First-principles data

| compound | space group | case | method | remark | result |
|---|---|---|---|---|---|
| Ba3Bi2 | R-3 | - | DFT-r2SCAN | without LO-TO splitting | highest phonon wavenumber at q = 0 (without LO–TO splitting) 105 cm⁻¹ |
| YGa2AlN4 | Pm | - | DFT-PBEsol | - | mean atomic volume 13 Å3/atom |
| delafossite PdCoO2 | R-3m | +2.4% [11-20]/[1-100] shear strain | PBEsol+DMFT | - | largest screened d-shell local moment in the paramagnetic phase 0.051 μB; largest equal-time local magnetic moment of any d shell 1.032 μB; effective mass enhancement 1.219 |
| TiNbGe2As2 | P4mm | - | DFT-r2SCAN | - | density of states within about 0.4 eV of the Fermi energy 0.288 states/eV per atom |